Computed values

Crystal & Space group & Theory & Volumetric mass density [g/cm^3] & Formation energy ΔE$_{cp}$ relative to the most competing phases [meV/atom] & E$_{coh}$ [eV/atom] & Electronic density of states at the Fermi level N(E$_F$) [per eV per atom] \\
\hline
Ca-Sc-Mn compound CaSc$_5$Mn$_3$ & P$\bar{1}$ & r²SCAN & 3.43 & 64 & 3.55 & 0.84 \\